When a Mn interstitial (Mn(i)) in ordered Ga0.75Al0.25P (P-43m) (chemically ordered alloy) is calculated with r²SCAN with HSE06 band edges (remark: a lower state may be missing; such peaks were too low in GaN), the luminescence band maximum for radiative capture of a hole by the defect with charge +1 is 1.03 eV.